formula & space group & case & theory & remark & result \\
\hline
orthorhombic TaNb₂Mo₃ intermetallic & Pmma & neutral Ta-on-Nb antisite defect (Ta_{Nb}) (next to 4 Mo and 4 Nb), 24 atoms/cell & r2SCAN & - & density of states within about 0.4 eV of the Fermi level 0.726 states/eV per atom \\
monoclinic Sr₇CaSb₂As₂ & C2 & middle dopant pair & r2SCAN & - & density of states within about 0.4 eV of the Fermi level 0.457 states/eV per atom; interaction energy of the pair (negative for attraction) -0.011 eV \\
antiperovskite Co₃InN & - & Cd-for-In substitution (Cd_{In}), site fraction 1/7 & PBEsol & - & density of states within about 0.4 eV of the Fermi level 0.821 states/eV per atom; spin polarisation near the Fermi level -34.70 %; net spin moment of the cell 18.19 μB; largest spin moment on one atom 0.869 μB \\
orthorhombic Mg₄La₂IrCu intermetallic & Amm2 & neutral Mg vacancy defect (Vac_{Mg}) (next to 2 Cu, 1 Ir, 5 La and 4 Mg), 24 atoms/cell & PBEsol & - & density of states within about 0.4 eV of the Fermi level 0.637 states/eV per atom \\
Hf6Zr2C4N & C2/m & - & HSE06 & doubtful: the average over energy may be far from the value at the Fermi level itself, and can even change the other way & density of states within about 0.4 eV of the Fermi level 0.266 states/eV per atom \\
cubic yttrium hexaboride & Pm-3m & Ga-for-B substitution (Ga_{B}), site fraction 1/24 & HISS & - & density of states within about 0.4 eV of the Fermi level 0.108 states/eV per atom \\
AlB2-type NbB2 & P6/mmm & In substituting for Nb, 1 in 8 & TPSS & - & density of states within about 0.4 eV of the Fermi level 0.359 states/eV per atom \\
trigonal zirconium titanium tungsten telluride (ZrTiWTe₆) & P312 & - & HSE06 & - & density of states within about 0.4 eV of the Fermi level 0.429 states/eV per atom \\
tetragonal CaPd₄Bi₂ intermetallic & P4₂/mnm & - & HSE06 & - & density of states within about 0.4 eV of the Fermi level 0.397 states/eV per atom \\
tetragonal cobalt gold sulfide (Co₂AuS₄) & I4₁/amd & neutral S vacancy defect (Vac_{S}), 28 atoms/cell & GAM & - & density of states within about 0.4 eV of the Fermi level 0.535 states/eV per atom \\
RuO3 & P6322 & Cl substituting for O, 1 in 18 & HSE03 & - & density of states within about 0.4 eV of the Fermi level 0.399 states/eV per atom \\
monoclinic Ta₅C₂N₃ & Cm & Nb-for-Ta substitution (Nb_{Ta}) (site 5 of 5), site fraction 1/15 & HSEsol+SOC & - & density of states within about 0.4 eV of the Fermi level 0.382 states/eV per atom \\
tetragonal YZn₂Al₂ intermetallic & I4/mmm & neutral Y-on-Al antisite defect (Y_{Al}), 25 atoms/cell & LDA & - & density of states within about 0.4 eV of the Fermi level 0.376 states/eV per atom \\
trigonal Ti₃Mo₂Si₃C₈ & P3m1 & Ga-for-Si substitution (Ga_{Si}) (site 1 of 3), with 16.7% gallium & HISS & - & density of states within about 0.4 eV of the Fermi level 0.235 states/eV per atom \\
Pt9CuZn2 & P4/mmm & Au substituting for Zn, 25% Au & PBEsol & - & density of states within about 0.4 eV of the Fermi level 0.828 states/eV per atom \\
hexagonal niobium copper silicide (Nb₂Cu₃Si) & P6₃/mmc & Cr-for-Nb substitution (Cr_{Nb}), site fraction 1/12 & HSE06 & - & density of states within about 0.4 eV of the Fermi level 0.469 states/eV per atom; spin polarisation near the Fermi level -5.77 %; net spin moment of the cell 4.108 μB; largest spin moment on one atom 3.918 μB \\